Computed values

Zn3Ir2La3 [No. 63]
functional: r²SCAN
Bader partial charge averaged over La sites: 1.37 e
Bader partial charge averaged over Ir sites: -1.59 e
Bader partial charge averaged over Zn sites: -0.31 e

Fe4CaGe6 [No. 121]
functional: r²SCAN
NN Fe–Ge separation: 2.32 Å
NN Ca–Ge separation: 3.09 Å

InCuCeS3 [No. 63]
functional: r²SCAN
VB1–VB2 splitting: 0.16 eV

AuSc4SbO [No. 63]
functional: r²SCAN
NN Sc–O separation: 2.13 Å
NN Sc–Au separation: 2.73 Å
NN Sc–Sb separation: 2.92 Å